DFT results

We ran r²SCAN+rVV10//rev-vdW-DF2 on Al(N(CH3)2)(acac)* dissociation into Al(acac)* and N(CH3)2* on Al/Ru-terminated RuAl(110) (acac: acetylacetonate) (remark: this method puts whole depositions too far uphill; the slab's lower magnetic state isn't used) and found that its reaction energy (each species adsorbed separately) is 0.62 eV.
We ran rev-vdW-DF2 on the dissociation of adsorbed N2H4 into adsorbed NH2NH and H on C2H5-precovered Ru(0001) (5.9 C2H5 per nm²) (1.02 nm² surface supercell) (remark: not checked against measurements) and found that its reaction energy (each species adsorbed separately) is -0.90 eV.
We ran rev-vdW-DF2//r²SCAN+rVV10 on the etch step (*Ge)3GeBr + Br(g) → (*Ge)2GeBr2 + *Ge• (Br• breaking the Ge-Ge back bond) on Ge(111) capped by a monolayer of H, one on each topmost Ge (surface unit cell of 1.25 nm²) (remark: not checked against measurements; its electronic state is in doubt; without the halogen atom's spin-orbit coupling) and found that its reaction energy (from the separated reactants to the product) is -0.77 eV.
We ran r²SCAN+rVV10//rev-vdW-DF2 on the reaction HI* + Cl* → HCl* + I* on Ir(111) precovered with 7.8 Cl per nm² (1.03 nm² surface supercell) (remark: not checked against measurements; the layer rearranges into a higher form than its reference, and a lower one may exist; the search may have missed a lower arrangement of the layer) and found that its reaction energy (each species adsorbed separately) is -0.75 eV.